DFT results

the reaction MoOCl4(g) + 2 SiH(CH3)3(g) → Mo(s) + 2 SiCl2(g) + CO(g) + 5/2 H2(g) + 5 CH3(g)
functional: RPBE//rev-vdW-DF2
remark: this method missed its lab check, putting depositions too far uphill
electronic reaction energy: 13.13 eV
reaction free energy with each gas at 1 bar (200 °C): 6.88 eV
reaction free energy with each gas at 1 bar (300 °C): 5.78 eV
reaction free energy with each gas at 1 bar (400 °C): 4.69 eV

net reaction Ru(PF₃)₅(gas) + 15 HCOOH(gas) → Ru(solid) + 15 CO₂(gas) + 5 PH₃(gas) + 15 HF(gas)
functional: rev-vdW-DF2
remark: this method missed its lab check, putting depositions too far uphill
electronic reaction energy: 9.54 eV
reaction free energy with each gas at 1 bar (200 °C): -4.61 eV
reaction free energy with each gas at 1 bar (300 °C): -7.16 eV
reaction free energy with each gas at 1 bar (400 °C): -9.72 eV